Computed values

According to r²SCAN, trigonal K₄MgCrMo₂O₁₂ (P3̄, trigonal) has a ρ of 2.97 g/cm^3, an energy above the convex hull of competing phases of 30 meV atom⁻¹ and an energy of cohesion of 4.98 eV/atom.